Simulation summary

MS-B86bl gives YTi3B8 (P6/mmm) an electronic density of states near the Fermi level (within about 0.4 eV) of 0.178 states/eV per atom. DFT-r2SCAN gives Pb1 Sb1 Y2 Zr2 (Imma, orthorhombic) an electronic density of states near the Fermi level (within about 0.4 eV) of 0.734 states/eV per atom and a maximum zone-centre vibrational frequency of the computational cell of 222.2 cm^-1. DFT-HSE06 predicts that Ca4 S6 Sc1 Y1 (C2/m, monoclinic) has an electronic density of states near the Fermi level (within about 0.4 eV) of 0.275 states/eV per atom. r2SCAN+rVV10 gives Hf2Ge (I4/mcm) an electronic density of states near the Fermi level (within about 0.4 eV) of 0.372 states/eV per atom. DFT-PBEsol predicts that Al2 Co3 W1 (P4/mmm, tetragonal) has an electronic density of states near the Fermi level (within about 0.4 eV) of 0.537 states/eV per atom. DFT-HSE06 gives In2AlGaN3Sb (Pm) an electronic density of states near the Fermi level (within about 0.4 eV) of 0.088 states/eV per atom and a mixing enthalpy with respect to Pm In2Ga2N3Sb and Pm In2Al2N3Sb of 10.69 meV atom⁻¹. HSEsol+SOC gives AlB2-type HfB2 an electronic density of states near the Fermi level (within about 0.4 eV) of 0.083 states/eV per atom. DFT-r2SCAN predicts that TaVCu6Zn4 (I4/mmm) (at 15 GPa) has an electronic density of states near the Fermi level (within about 0.4 eV) of 0.446 states/eV per atom. DFT-PBEsol gives Ag5 Au2 Na1 (Cmmm, orthorhombic) an electronic density of states near the Fermi level (within about 0.4 eV) of 0.265 states/eV per atom, an arithmetic mean of the Voigt and Reuss shear moduli of 32.34 GPa, an aggregate Young's modulus Y (VRH) of 87.95 GPa, a maximum zone-centre vibrational frequency of the computational cell of 238.9 cm^-1, a Hill-averaged Poisson ratio of 0.360 and a polycrystalline P-wave velocity of 3.565 km/s. HISS gives Nb3 O8 Se1 (C2/m, monoclinic) an electronic density of states near the Fermi level (within about 0.4 eV) of 0.337 states/eV per atom. DFT-HSE06 predicts that In3 Pd1 Pt2 Zn3 Zr3 (Imm2, orthorhombic) (at p = 5 GPa) has an electronic density of states near the Fermi level (within about 0.4 eV) of 0.298 states/eV per atom. DFT-PBEsol predicts that ordered PtSi1.25Ge0.75 (P-43m, cubic) has an electronic density of states near the Fermi level (within about 0.4 eV) of 0.346 states/eV per atom, a maximum zone-centre vibrational frequency of the computational cell of 358.9 cm^-1 and a mixing enthalpy with respect to Fm-3m PtSi2 and Fm-3m PtGe2 of 22.67 meV atom⁻¹. DFT-PBEsol gives Fe2 O3 (R-3c, rhombohedral) an electronic density of states near the Fermi level (within about 0.4 eV) of 0.743 states/eV per atom, a spin polarization near the Fermi level of -78.74 % and a highest spin magnetic moment among all atomic sites of 0.893 μ_B. Measurements on it find an ordered moment of 5 μB (α, corundum, for Fe). TASK predicts that Se1 Te1 Ti1 (F-43m, cubic) has an electronic density of states near the Fermi level (within about 0.4 eV) of 0.355 states/eV per atom. r2SCAN+rVV10 gives Hf3TaTi6Ir2 (R3m) an electronic density of states near the Fermi level (within about 0.4 eV) of 1.095 states/eV per atom. DFT-PBEsol gives K1 Pr1 S2 (R-3m, rhombohedral) an electronic density of states near the Fermi level (within about 0.4 eV) of 1.375 states/eV per atom, a spin polarization near the Fermi level of 99.98 % and a highest spin magnetic moment among all atomic sites of 1.977 μ_B.